a shorted capacitor of tetragonal (P4mm) PbZr0.5Ti0.5O3 (001) between O-ended RuO2(101) electrodes (11 cation planes thick, ending in PbO, ordered alloy, rutile RuO2 strained to fit the film, single domain) was studied in r2SCAN+rVV10 (remark: not checked against measurements), where its minimum principal strain of the electrode matched to the film (tensile positive) equals -5.5 % and its maximum principal strain of the electrode matched to the film (tensile positive) equals 3.5 %.
Within r2SCAN+rVV10, a shorted capacitor of wurtzite AlN (0001) between Mo(110) electrodes (8 cation planes thick, bcc Mo strained to fit the film, abrupt single-domain model) (remark: not checked against measurements) is found to have a minimum principal strain of the electrode matched to the film (tensile positive) of -1.3 % and a maximum principal strain of the electrode matched to the film (tensile positive) of 0.8 %.
a shorted capacitor of wurtzite GaN (0001) between Ti-ended TiN(111) electrodes (8 cation planes thick, rock-salt TiN strained to fit the film, abrupt single-domain model) was studied in r2SCAN+rVV10 (remark: not checked against measurements), where its minimum principal strain of the electrode matched to the film (tensile positive) equals 6.6 % and its maximum principal strain of the electrode matched to the film (tensile positive) equals 6.6 %.
Within r2SCAN+rVV10, a wurtzite-phase GaN (0001) layer between two grounded Co (0001) contacts (8 cation planes thick, hcp Co strained to fit the film, abrupt single-domain model) (remark: not checked against measurements) is found to have a minimum principal strain of the electrode matched to the film (tensile positive) of -2.5 % and a maximum principal strain of the electrode matched to the film (tensile positive) of -2.5 %.
Within r2SCAN+rVV10, a shorted MIM capacitor with a wurtzite Al0.86Sc0.14N(0001) dielectric and Mo(111) electrodes (8 cation monolayers, alloy ordered with zigzag chains of the minor cation, misfit taken up by straining the bcc Mo, atomically abrupt interfaces, no domain walls) (remark: not checked against measurements) is found to have a minimum principal strain of the electrode matched to the film (tensile positive) of -5.8 % and a maximum principal strain of the electrode matched to the film (tensile positive) of -5.5 %.
a shorted MIM capacitor with a wurtzite Ga0.67Sc0.33N(0001) dielectric and Pt(111) electrodes (monodomain ferroelectric 8 cation layers thick, fcc Pt strained to be commensurate with it, less abundant cation ordered into zigzag chains, sharp interfaces) was studied in r2SCAN+rVV10 (remark: not checked against measurements), where its minimum principal strain of the electrode matched to the film (tensile positive) equals 2.9 % and its maximum principal strain of the electrode matched to the film (tensile positive) equals 2.9 %.
a shorted capacitor of polar (Pca21) ZrO2 (001) between O-ended IrO2(100) electrodes (8 cation planes thick, rutile IrO2 strained to fit the film, single domain, polarization counted from cubic fluorite) was studied in r2SCAN+rVV10 (remark: not checked against measurements), where its minimum principal strain of the electrode matched to the film (tensile positive) equals -4.2 % and its maximum principal strain of the electrode matched to the film (tensile positive) equals -2.5 %.
WZ GaN(0001) between B-terminated TiB2(0001) plates with no voltage across them (8-cation-layer film, TiB2 electrodes (AlB2 structure) strained to the film's lattice, monodomain, sharp interfaces) was studied in r2SCAN+rVV10 (remark: not checked against measurements), where its minimum principal strain of the electrode matched to the film (tensile positive) equals 5.2 % and its maximum principal strain of the electrode matched to the film (tensile positive) equals 5.2 %.
a zero-bias junction of FE ZrO2(001) (Pca2_1) with Ti-terminated TiN(111) on both sides (abrupt monodomain MFM stack, ferroelectric of 8 cation layers, rs-TiN strained to its lattice, P with respect to cubic fluorite) was studied in r2SCAN+rVV10 (remark: not checked against measurements), where its minimum principal strain of the electrode matched to the film (tensile positive) equals 1.7 % and its maximum principal strain of the electrode matched to the film (tensile positive) equals 1.9 %.
Within r2SCAN+rVV10, the Cu/o-HfO2/Cu stack in short circuit ((001)-oriented Pca2_1 film, (111)-oriented metal) (8 cation monolayers, single-domain state, abrupt contacts to face-centred cubic Cu strained onto the film, P defined relative to centrosymmetric cubic fluorite) (remark: not checked against measurements) is found to have a minimum principal strain of the electrode matched to the film (tensile positive) of -5.3 % and a maximum principal strain of the electrode matched to the film (tensile positive) of 0.2 %.
Within r2SCAN+rVV10, a shorted capacitor of monoclinic (P21/c) HfO2 (001) between Ti-ended TiN(111) electrodes (8 cation planes thick, clamped to the polar phase's lattice, twofold axis a along the polar phase's long axis, rock-salt TiN strained to fit the film, abrupt single-domain model) (remark: not checked against measurements) is found to have a minimum principal strain of the electrode matched to the film (tensile positive) of 0.7 % and a maximum principal strain of the electrode matched to the film (tensile positive) of 1.0 %.
a shorted capacitor of polar (Pca21) Hf0.5Zr0.5O2 (001) between Ta-ended TaN(111) electrodes (8 cation planes thick, ordered alloy, rock-salt TaN strained to fit the film, abrupt single-domain model, polarization counted from cubic fluorite) was studied in r2SCAN+rVV10 (remark: not checked against measurements), where its minimum principal strain of the electrode matched to the film (tensile positive) equals -2.6 % and its maximum principal strain of the electrode matched to the film (tensile positive) equals -2.4 %.